1. substrate-free Hf0.5Zr0.5O2 film 5 cation layers thick, cut parallel to the (-101) plane of the monoclinic P21/c crystal, alternating Hf/Zr atomic layers, clean surfaces: r2SCAN+rVV10 (remark: not checked against measurements) average bond length d_avg of O coordinated to 2 metal atoms at the surface with higher E_vac 2.02 Å, average net Bader charge of O with 2 cation neighbors at the face with the higher E_vac -1.27 e, average bond length d_avg of O coordinated to 3 metal atoms at the surface with higher E_vac 2.11 Å, average net Bader charge of O with 3 cation neighbors at the face with the higher E_vac -1.31 e
2. a free-standing (001) film of 6 cation layers cut from polar orthorhombic (Pca21) HfO2, polar axis c, in-plane lattice relaxed, with areas as cut, bare, faces named by its polarization as cut: r2SCAN+rVV10 (remark: not checked against measurements; the film left that phase as it relaxed, and what it became depends on the search) mean cation–O bond length for 2-coordinate O on the negatively polarized surface 1.99 Å, mean Bader charge on O atoms coordinated to 2 cations on the negatively poled surface -1.25 e, mean cation–O bond length for 3-coordinate O on the negatively polarized surface 2.06 Å, mean Bader charge on O atoms coordinated to 3 cations on the negatively poled surface -1.30 e, mean cation–O bond length for 4-coordinate O on the negatively polarized surface 2.21 Å, mean Bader charge on O atoms coordinated to 4 cations on the negatively poled surface -1.37 e